rev-vdW-DF2 predicts that Zn_Ti defect at a depth of 2.8 Å in Si/Ti-terminated C54-TiSi2(131) (axis convention a < b < c) has a vertical position of Zn above the clean surface's outermost atoms of -2.90 angstrom, a Zn displacement from the ideal lattice site of 0.08 angstrom, a distance from the zinc atom to its nearest silicon neighbor of 2.58 angstrom, a distance from the zinc atom to its nearest titanium neighbor of 3.14 angstrom, an atoms-in-molecules (AIM) charge of zinc of 0.17 e and a maximum relaxation distance of any host atom of 0.45 angstrom.

rev-vdW-DF2 predicts that one Zn atom filling a single Si vacancy 2.6 Å beneath the Si/Ti-terminated (0001) facet of Ti5Si3 has a vertical position of Zn above the clean surface's outermost atoms of -2.57 angstrom, a Zn displacement from the ideal lattice site of 0.03 angstrom, a distance from the zinc atom to its nearest titanium neighbor of 2.61 angstrom, a distance from the zinc atom to its nearest silicon neighbor of 2.96 angstrom, an atoms-in-molecules (AIM) charge of zinc of -1.24 e and a maximum relaxation distance of any host atom of 0.07 angstrom.

rev-vdW-DF2 gives Zn in place of one Si atom 5.3 Å below the Si-terminated ZrSi2(021) surface (axes c < a < b) a vertical position of Zn above the clean surface's outermost atoms of -5.30 angstrom, a Zn displacement from the ideal lattice site of 0.03 angstrom, a distance from the zinc atom to its nearest silicon neighbor of 2.60 angstrom, a distance from the zinc atom to its nearest zirconium neighbor of 2.87 angstrom, an atoms-in-molecules (AIM) charge of zinc of -0.20 e and a maximum relaxation distance of any host atom of 0.10 angstrom.

rev-vdW-DF2 predicts that one Zn atom filling a single Si vacancy 3.4 Å beneath the Si/Ti-terminated (210) facet of TiSi (lattice parameters b < c < a) has a vertical position of Zn above the clean surface's outermost atoms of -3.34 angstrom, a Zn displacement from the ideal lattice site of 0.03 angstrom, a distance from the zinc atom to its nearest silicon neighbor of 2.38 angstrom, a distance from the zinc atom to its nearest titanium neighbor of 2.57 angstrom, an atoms-in-molecules (AIM) charge of zinc of -0.93 e and a maximum relaxation distance of any host atom of 0.08 angstrom.